Simulation summary

one Bi atom on free-standing monolayer 1T-SnS2 with two S vacancies, one in each face and as close as they can be by rev-vdW-DF2 on r2SCAN+rVV10 geometries (remark: not checked against measurements) => permeation barrier across the sheet, referenced to the landing site 1.90 eV, energy barrier for passing through the monolayer from its lowest-energy site 1.91 eV
first transition state in the aqueous cleavage of the Si-Si bond of SiH(OH)-Si on an edge of a ten-atom cage cut from silicon and capped with H, as on a (100) face (a cluster model of silicon) by HF, 3 further explicit waters, etchant at 1 mol/L, associative path; at this point: Si-F forms and 2 H transfers by B3LYP-D4/C-PCM => d(Si–Si) for the bond to the leaving group 2.366 Å, absolute value of the imaginary frequency 356 cm⁻¹, forming Si–F bond distance 1.910 Å, attack angle relative to the bond to the leaving group 87 °
ζ-diniobium pentoxide, calcium-on-niobium substitution (Ca(Nb)) by hybrid DFT (HSE06) (remark: this charge state isn't settled) => nearest-neighbor Ca-O distance (charge state -1) 2.14 Å, Ca dopant offset from the lattice site at q = -1 0.32 Å, nearest-neighbor Ca-O distance (charge state -2) 2.19 Å, Ca dopant offset from the lattice site at q = -2 0.16 Å, nearest-neighbor Ca-O distance (charge state -3) 2.16 Å, Ca dopant offset from the lattice site at q = -3 0.10 Å
NH2 adsorbed on bare CoSi2(111), ending in a Si-Co-Si trilayer, coverage 0.91 per nm², intact by RPBE (remark: not checked against measurements) => adsorption energy, negative when adsorption is favourable -3.05 eV
wurtzite GaN (space group P63mc), Sc on Ga's site next to interstitial H, charge -1, Cs symmetry, local vibrational mode: the 2nd highest of 4 by HSE06 at r2SCAN's lattice => ν_harm 1369 cm⁻¹
overlayer of NH2 on Si-terminated TaSi2(10-12), 1.53 nm² surface supercell by optB88-vdW//rev-vdW-DF2 (remark: not checked against measurements) => adsorbate formation energy averaged over the layer, 0.7 nm⁻², with chemical potentials set by NH3(g) and H2(g) -1.24 eV, adsorbate formation energy averaged over the layer, 2.0 nm⁻², with chemical potentials set by NH3(g) and H2(g) -1.19 eV, adsorbate formation energy averaged over the layer, 3.9 nm⁻², with chemical potentials set by NH3(g) and H2(g) -1.02 eV
the gas-phase dissociation NiPr⁻ → (CH3)2CN + H⁻, parent molecule: isopropylnitrene by ωB97M-V//ωB97X-D3(BJ) (remark: not checked against measurements) => energy of dissociation at 0 K 0.64 eV
NbCl5/Si(100)-(2×1)-Cl (one Cl bonded to each dimer atom), molecular adsorbate, areal density 0.85 nm⁻² by RPBE-D3//r2SCAN+rVV10 (remark: not checked against measurements) => adsorption energy, negative when adsorption is favourable -0.29 eV
the gas-phase dissociation Ti(MeCp)F3 → Ti(MeCp)F2 + F by ωB97M-V//ωB97X-D3(BJ) (remark: not checked against measurements) => BDE at 0 K 5.21 eV
bare Cu(111) as against amorphous SiO2 with 4.1 × 10¹⁴ OH/cm², initial uptake of (cyclopentadienyl)tris(dimethylamido)hafnium after the inhibitor butyl(dimethylamino)dimethylsilane (100 Pa; a layer with a one-molecule gap in each cell wherever it stays), precursor partial pressure 10 Pa by transition-state theory on rev-vdW-DF2//r2SCAN+rVV10 (no better than guessing on published processes) (remark: this method missed its lab check on sticking probabilities; first steps on ideal surfaces, not a film's selectivity; one patch of a glass that a learned potential made; the slab has a lower form; this approach missed its lab check on selectivity; uptake on Cu(111) is rough; uptake on SiO2 may be too high) => log10(R_Cu(111)/R_SiO2) for uptake at 150 °C -1.6, log10(R_Cu(111)/R_SiO2) for uptake at 250 °C -2.2, log10(R_Cu(111)/R_SiO2) for uptake at 350 °C -1.9
the reaction SiClF* → SiF* + Cl* on Ni/Si-terminated NiSi(111) by harmonic transition-state theory on optB88-vdW//rev-vdW-DF2 (remark: the same calculation in rev-vdW-DF2 missed its lab check on barriers; no saddle, as the path falls straight to the products) => lg(k_fwd/s⁻¹) at 200 °C 9.2, lg(k_fwd/s⁻¹) at 300 °C 9.8, lg(k_fwd/s⁻¹) at 400 °C 10.1, lg(k_rev/s⁻¹) at 300 °C, site-normalised, unit coverages 4.3
one added water molecule (whole or as two hydroxyls) in amorphous In-Ga oxide (In:Ga = 1:1), mean over sites beside voids, Fermi level at the conduction band minimum, against water vapour by HSE06 (relaxed in HSE06) (remark: a learned potential made the glass; not checked against measurements, and a related check on crystals missed; without dispersion) => formation energy (charge 0, as two hydroxyls) -0.70 eV, formation energy (charge 0, as a whole molecule) -0.35 eV
solid Zr2(C6H18N4Si)2(NMe2)4 (C6H18N4Si has SMILES CN(C)[Si]([N-2])(N(C)C)N(C)C), C2/c molecular crystal with 2 formula units in the primitive unit cell by r2SCAN+rVV10//rev-vdW-DF2 (remark: the same calculation in rev-vdW-DF2 missed its lab check on differences between like compounds; melting and decomposition are ignored) => vapour pressure at 25 °C expressed as log₁₀(p/Pa) -11.8, vapour pressure at 175 °C expressed as log₁₀(p/Pa) -1.2, vapour pressure at 225 °C expressed as log₁₀(p/Pa) 0.8, vapour pressure at 275 °C expressed as log₁₀(p/Pa) 2.6, T_subl at p_sat = 1 Torr 535 K
lone vanadium atom on a free-standing one-layer 1H-NbS2 membrane with one vacant S column (two S atoms missing) by rev-vdW-DF2 (remark: the same calculation in r2SCAN+rVV10 missed its lab check) => ETS (through-sheet penetration, free atom = 0) -3.34 eV, transition-state energy for passing through the sheet, relative to bulk V 2.23 eV, saddle-point energy for permeation through the sheet, relative to an adatom on the pristine sheet 2.58 eV
a shorted capacitor of wurtzite AlN (0001) between V-ended VN(111) electrodes, 8 cation planes thick, rock-salt VN strained to fit the film, abrupt single-domain model by LDA on r2SCAN+rVV10 geometries (remark: the same calculation in HSE06 missed its lab check; the electrode is strained by up to 5.6%; an electrode reconstructed) => conduction-band offset from the electrode Fermi level (P away from the interface) 1.39 eV, n-type Schottky barrier with polarisation pointing towards the interface 2.59 eV, Φp (P pointing away from the interface) 2.97 eV, hole injection barrier at the electrode to which the polarization points 1.77 eV
methylated amorphous SiO2 (a model of SiOCH), with 2.8 Si-CH3 and 1.4 OH per nm², H2 adsorbed on a full inhibitor layer of (dimethylamino)trimethylsilane (bound by SiMe3(NMe2) + H* → SiC3H9* + C2H7N; 0.7 per nm²), 1.45 nm² cell, gas at 10 Pa by transition-state theory on ωB97M-V//r2SCAN+rVV10 (remark: r2SCAN+rVV10 missed its lab check on layers' densities and losses; one patch of a glass that a learned potential made; the slab may have a lower form) => log10 θeq of the intact molecule at 250 °C, neglecting reactions -6.6